Compound; Space group; System; Functional; Remark; Result
Pb3TiO5; P2_1; lithium replacing lead (site 2 of 3), sublattice concentration 1/12; DSH; doubtful: the result may have an error that comes from the set-up or the analysis; maximum atom-resolved spin moment 0.273 μ_B
CrAlSe3; Cmc2_1; neutral chromium self-interstitial, calculated in a cell of 30 atoms; r²SCAN+rVV10; -; largest displacement of a host atom 0.313 Å
Mg3Cd3S5Se; Pm; Bi substituting for Mg (site 3 of 3), 1 in 6; DFT-HSE06; -; "calculated largest E_g near the Fermi energy 1.062 eV; calculated energy gap between occupied and unoccupied states 0.489 eV; total spin magnetic moment of the cell 1 μ_B; maximum atom-resolved spin moment 0.338 μ_B"
Zr7TaAu2C4As2; Cm; two solute atoms near each other; WC; doubtful: it includes the strain energy of another functional's geometry; binding energy E_b of the defect pair (negative for attraction) -0.005 eV
VNbO4 (001); I4_1/a; 5.1 Å thick film; WC; -; maximum atom-resolved spin moment 1.761 μ_B
Zn4SSeTe2; R3m; Sb substituting for Zn (next to 3 S and 1 Te), 1 in 16; PET-OMat-S (machine-learned potential); -; substitutional energy 2.0 eV
Au2Al; -; slab cut parallel to the (001) plane, roughly 11 angstroms thick; DFT-PBEsol; -; density of states within about 0.2 eV of the Fermi energy 0.295 states/eV per atom
CoAl6Si2; P-62m; germanium replacing silicon, Ge doping level: 16.7%; DFT-r2SCAN; -; "cell parameter a 6.557 Å; lattice constant c 3.677 Å; average bond length at the dopant site (9 nearest neighbors) 2.719 Å; per-atom volume change ΔV/V_0 0.643 %"